TaPd (P4/nmm), +1.5% biaxial strain in the (001) plane
functional: HSE
remark: without LO-TO splitting
highest zone-center phonon: 197 cm-1

Ru6ZnSi (P4/mmm), on the lattice of Fe6ZnSi
functional: r²SCAN
remark: without LO-TO splitting
highest zone-center phonon: 372 cm-1

Al2S2BrI (Pmm2)
functional: r2SCAN+D4
remark: without LO-TO splitting
highest zone-center phonon: 406 cm-1

chalcopyrite zinc silicon nitride, +1% isotropic strain within the (110) plane
functional: HSE
remark: without LO-TO splitting
highest zone-center phonon: 890 cm-1

Hf2GeN (P6_3/mmc), -2.4% isotropic strain within the (0001) plane
functional: r²SCAN
remark: without LO-TO splitting
highest zone-center phonon: 548 cm-1

CsZnInBr2Cl4 (C2)
functional: r²SCAN
remark: without LO-TO splitting
highest zone-center phonon: 271 cm-1

LaAgOSe (P4/nmm), uniaxial [001] strain of +2%, laterally clamped
functional: MACE-MPA-0 (machine-learned potential)
remark: without LO-TO splitting
highest zone-center phonon: 420 cm-1

Sn4GeTe5 (I4), +2.25% shear strain between [100] and [001]
functional: GGA-PBEsol
remark: doubtful: the cells may differ in a second way, such as a distortion that only some of them made, so their differences needn't come from the stated change; without LO-TO splitting
highest zone-center phonon: 118 cm-1

InGaBP3 (P6_3mc), -1% isotropic strain within the (0001) plane
functional: r²SCAN
remark: without LO-TO splitting
highest zone-center phonon: 703 cm-1

BaCa2O3 (Immm)
functional: GGA-PBEsol
remark: without LO-TO splitting
highest zone-center phonon: 481 cm-1

HfSc3Ta4Ga4 (I4mm), -1.5% uniaxial strain along [100]
functional: GGA-PBEsol
remark: without LO-TO splitting
highest zone-center phonon: 250 cm-1

Zr2SSeTe2 (P3m1), +0.8% uniaxial strain along [11-20]
functional: r2SCAN+D3(BJ)
remark: without LO-TO splitting
highest zone-center phonon: 310 cm-1